DFT results

Formula & Space group & System & Functional & Remark & ω_max(Γ) [cm^-1] \\
\hline
tetragonal Cs2PbSnCl6 & P4/m, No. 83 & - & PET-OMat-S+D3(BJ) (machine-learned potential) & without LO-TO splitting & 237 \\
rock-salt TiN & Fm-3m & +0.75% biaxial strain in the (001) plane & GFN1-xTB (tight binding) & without LO-TO splitting & 305 \\